Simulation summary

## unsupported (101) nanosheet comprising 8 cationic layers of orthorhombic Pca21-Hf0.5Zr0.5O2, polar axis c, Hf and Zr in alternate planes, with 1 × (O replaced by 2 Cl) on each face per 37 Å² cell
r2SCAN on r2SCAN+rVV10 geometries results
remark: not checked against measurements; includes the effect of the field from its faces' net charge; the bare film is only metastable; it may have no barrier to the lower form; only metastable
oxygen-to-chlorine substitution energy of the bare film per O replaced by 2 Cl (reactant HCl, byproduct H2O, negative if favorable): -2.655 eV

## freestanding (111)-oriented nonpolar Pbcn ZrO2 thin film with a thickness of 5 cation layers, indexed on a 5.0 × 5.6 × 5.2 Å cell, with 2 H2O taken up on each face per 48 Å² cell
LDA on r2SCAN+rVV10 geometries results
remark: the same calculation in r2SCAN+rVV10 missed its lab check; the Pbcn crystal isn't quite a minimum; the bare film is only metastable; it may have no barrier to the lower form; only metastable
integral adsorption energy per H2O, starting from the uncovered film (negative for exothermic uptake): -2.032 eV

## a free-standing (010) film of 6 cation layers cut from polar orthorhombic (Pca21) HfO2, polar axis c, with 1 × (3 O replaced by 2 N) on each face per 26 Å² cell
PBEsol on r2SCAN+rVV10 geometries results
remark: not checked against measurements; the bare film is only metastable
ΔE_rxn for the bare film reacting with NH3 to release H2O, per 3 O exchanged for 2 N (negative = exothermic): 4.612 eV